{"formula": "a free-standing (111) film of 5 cation layers cut from monoclinic (P21/c) ZrO2", "case": "with 1 H2O taken up on each face per 49 Å² cell", "xc": "one-shot HSE06 on r2SCAN+rVV10 orbitals and geometries", "remark": "the same calculation in r2SCAN+rVV10 missed its lab check", "surface energy σ (mean of both faces, relative to the crystal and free H2O at 0 K) [J/m²]": 0.78, "adsorption energy per H₂O relative to the bare film (negative if favorable) [eV]": -1.430}
{"formula": "freestanding nanosheet of polar Pmn2_1-phase HfO₂ with (100) faces and 3 cation layers", "case": "indexing cell: 3.4 × 5.1 × 3.8 Å, adsorbates: none", "xc": "LDA on r2SCAN+rVV10 geometries", "remark": "not checked against measurements; it may have no barrier to the lower form; only metastable", "surface energy σ (mean of both faces) [J/m²]": 2.26, "excess energy over the monoclinic bulk crystal (space group P21/c) [meV per cation]": 1928.7, "absolute value of the vacuum-level discontinuity across the film [eV]": 0.00}